## Ta5Ti intermetallic [#187]
r2SCAN meta-GGA results
remark: doubtful: the cell and its end members may not have kept one structure
alloy formation energy referenced to the P6/mmm phases of titanium and tantalum: 4.958 meV per atom

## TaTi5 intermetallic [#191]
vdW-DF2 results
remark: doubtful: it includes the strain energy of another functional's geometry
alloy formation energy referenced to the P6/mmm phases of titanium and tantalum: -6.942 meV per atom